First-principles data

- TaHS$_{2}$ (P6$_{3}$/mmc, no. 194): r2SCAN+rVV10 sliding barrier ΔE$_{slide}$ 1.89 meV/Å^2, interlayer sliding barrier (at the harder gap if there are two) 1.89 meV/Å^2